First-principles data

Formula & Case & Theory & Remark & Smallest bond length d(Si–Si) [Å] & Maximum Si–Si bond length [Å] & Distance from surface Si to the bonded C atom of the adsorbate [Å] \\
\hline
dimerized Si(100) (2×1) with a monolayer of Cl, one on each dimer atom & surface Si atom (bonded to 3 Si, and to C of the adsorbate; 1.9 Å below the adsorbate-free surface's top heavy atom) beside reacted GaMe3 (split into C2H6ClGa (with Cl from the slab, with no bond to the surface) and CH3 (on Si)), coverage 0.85 per nm² & r2SCAN+rVV10 & other products may be lower & 2.36 & 2.41 & 1.88 \\